Simulation summary

Compound & Symmetry & Case & Theory & Remark & Computed band-gap energy [eV] & experiment \\
\hline
SnRh$_2$Y & No. 139 & shear strain of +4.5% between the [110] and [001] directions & LDA+SOC & - & 0.0 & - \\
MoCoAl5 & P4/mmm & - & HSE06 & - & 0.0 & - \\
TaMo3 & Fm-3m & - & r2SCAN & - & 0.0 & - \\
Pt$_4$Cr & No. 87 & - & r2SCAN+SOC & not the ground state & 0.0 & - \\
delafossite YCuO2 & R-3m & -2% biaxial strain in the (11-20) plane & HSE06 & - & 3.8 & unstrained YCuO2 (phase not stated): optical gap 3.5 eV \\
Ni$_5$Ta & No. 189 & uniaxially strained by -3% along [0001] & HSE06 & - & 0.0 & - \\
CdZn$_3$O$_2$S$_2$ & No. 5 & +3% biaxial strain in (001), no Poisson relaxation & r2SCAN & - & 1.2 & - \\
AgRuNb$_2$ & No. 123 & - & HISS & - & 0.0 & - \\
CaSn2Te3 & P-3m1 & - & r2SCAN & - & 0.8 & - \\
In$_2$B$_3$N$_5$ & No. 119 & at a pressure of 2 GPa & r2SCAN & - & 0.9 & - \\
ZrSe & No. 62 & with the lattice vectors of TiSe & HSE12 & - & 0.0 & - \\
AlInTi$_2$ & No. 123 & - & HSE06 & - & 0.0 & - \\